* InGaO3 in R-3, +3.38% shear strain between [1-100] and [11-20]: LDA (remark: doubtful) hole mass (harmonic mean over directions) 1.490 m_e
* intermetallic FePtPdNi in Pmmm, (010) in-plane biaxial strain of -3.6%: GGA-PBE calculated band gap 0.00 eV